DFT results

MgSi$_{2}$Se$_{5}$ in C2/m by r²SCAN+rVV10 -> theoretical density 3.85 g/cm3, decomposition energy (negative if stable) 30 meV per atom, cohesive energy 3.85 eV/atom
Sc$_{2}$SbS$_{5}$ in P$\bar{1}$ by r²SCAN+rVV10 -> ΔE$_{f}$ -1.41 eV/atom
Cu$_{2}$Ge$_{2}$MoTe$_{5}$ in P$\bar{1}$ by r²SCAN+rVV10 -> ΔE$_{f}$ -0.09 eV/atom
Ag$_{2}$ZnRuO$_{4}$ in C2/m by r2SCAN -> ΔE$_{f}$ -0.88 eV/atom
Cs$_{2}$NaInBi$_{2}$ in Ibam by r2SCAN -> theoretical density 5.42 g/cm3, decomposition energy (negative if stable) -49 meV per atom, cohesive energy 2.14 eV/atom
Cs$_{6}$Te$_{2}$S in P$\bar{3}$1m by HSE06 -> theoretical E$_{g}$ (direct) 2.15 eV
Cu2RuO3 in P-1 by r2SCAN -> maximum on-site magnetic moment 0.64 Bohr magnetons, μ$_{0M}$ 0.00 T, E(lowest non-FM order) − E(FM) -6 meV per magnetic atom
PtGeBr$_{4}$ in P$\bar{1}$ by r²SCAN+rVV10 -> theoretical density 5.20 g/cm3, cohesive energy 3.17 eV/atom
Ce$_{2}$Mn$_{3}$CoB$_{12}$ in Pmm2 by r2SCAN -> net magnetization 0.00 μB/atom
Y2CoNi9 in Pmma by r2SCAN -> K$_{0}$ 161 GPa
CuPt$_{3}$CrS$_{5}$ in Imm2 by r²SCAN+rVV10 -> maximum on-site magnetic moment 3.22 Bohr magnetons, μ$_{0M}$ 0.00 T, absolute value of the spin polarization at E$_{F}$ 0.00 %, E(lowest non-FM order) − E(FM) -88 meV per magnetic atom
Cd$_{3}$IrO$_{6}$ in Ia$\bar{3}$ by r2SCAN -> K$_{0}$ 141 GPa
CuMgCdInSe$_{4}$(210) in Pc by r²SCAN+rVV10 -> γ$_{surf}$ 0.52 J/m²
Hf$_{2}$O$_{3}$(CO$_{2}$)$_{3}$(CO$_{3}$) in P2$_{1}$/c by r²SCAN+rVV10 -> theoretical density 4.33 g/cm3, decomposition energy (negative if stable) 82 meV per atom, cohesive energy 6.48 eV/atom
IrTaO$_{5}$ in P2$_{1}$/c by r²SCAN+rVV10 -> ΔE$_{f}$ -1.91 eV/atom
Tl$_{2}$SnS$_{3}$ in Pnma by G0W0 with spin-orbit coupling -> theoretical bandgap energy 1.78 eV [lab value: Tl2SnS3 (monoclinic, C2/m): band gap = 1.44 eV]